Computed values

[r2SCAN meta-GGA] tetragonal KLaSn2O6 (No. 123): calculated band gap Eg = 2.22 eV
[PBEsol+D3(BJ)] orthorhombic Mg5Cd3S8 (No. 16): calculated band gap Eg = 2.28 eV